compound	symmetry	case	method	remark	oxygen-17 hyperfine interaction tensor eigenvalue closest to zero [MHz]	intermediate-magnitude principal value of the ¹⁷O hyperfine tensor [MHz]	largest-magnitude principal value of the ¹⁷O hyperfine tensor [MHz]	core correction A_1c to the ¹⁷O Fermi-contact hyperfine coupling [MHz]
monoclinic HfO2	P21/c	Lu on Hf's site next to Lu on Hf's site, charge -1, spin 1/2, about C1 symmetry, nucleus: O with 2 Hf at 2.01 to 2.03 Å and 1 Lu at 2.25 Å, 2.79 Å from the atom with the most spin	HSE06 hybrid DFT	this charge is never the stable one	1.20	1.40	-9.98	2.98
theta-Al2O3	-	F-H pair (F_O–H_i), charge +1, spin 1/2, on the O site with 3 Al at a mean 1.83 Å, about C1 symmetry, nucleus: O with 4 Al at 1.82 to 2.02 Å, 2.3 Å from the atom with the most spin	HSE06 hybrid DFT	this charge is never the stable one	-12.5	-12.6	-24.2	2.61
monoclinic ZrO2	-	N-Nb pair (N_O–Nb_Zr), charge -1, spin 1/2, on the O site with 4 Zr at a mean 2.21 Å, about C1 symmetry, nucleus: O with 3 Zr at 2.13 to 2.25 Å and 1 Nb at 2.28 Å, 2.28 Å from the atom with the most spin	HSE06 hybrid DFT	-	0.94	2.30	-6.89	0.97
monoclinic Ga2O3	-	Ca-Li pair (Ca_Ga–Li_i), charge +1, spin 1/2, on the Ga site with 6 O at a mean 2.00 Å, about C1 symmetry, nucleus: O with 3 Ga at 1.86 to 1.95 Å, 2.77 Å from the atom with the most spin	HSE06 hybrid DFT	-	-0.22	-0.51	-21.4	5.57